We ran OFR2 on ordered Ta1.5Nb0.5Mn (P4/mmm) and found that its electronic DOS in a window of about ±0.2 eV centered on the Fermi energy is 0.531 states/eV per atom.
We ran r2SCAN+D3(BJ) on VTe2 (R3m) and found that its electronic DOS in a window of about ±0.2 eV centered on the Fermi energy is 0.221 states/eV per atom, its ⟨vF⟩ is 1.843 10⁵ m/s, its spin polarisation in the vicinity of the Fermi level is 73.28 % and its largest single-site spin moment (m_max) is 1.249 μ_B.
We ran DFT (r2SCAN) on RhNiZn2 (Fm-3m) and found that its electronic DOS in a window of about ±0.2 eV centered on the Fermi energy is 0.349 states/eV per atom and its ⟨vF⟩ is 5.525 10⁵ m/s.
We ran HSEsol on a slab cut parallel to the (110) plane of CuAl5 (~9 Å slab cut parallel to {111} of the cubic parent structure, with Ga occupying the outermost Al sites) and found that its electronic DOS in a window of about ±0.2 eV centered on the Fermi energy is 0.330 states/eV per atom.